Computed values

Task: estimate the rev-vdW-DF2//r²SCAN+rVV10 result for initially bare α-quartz SiO2(0001), closed by siloxane bridges, after replacing 3.5 O per nm² by S (1.44 nm² cell).
Answer: vacuum-level shift ΔE_vac from the unmodified surface, with the slab-interior potential as reference -0.07 eV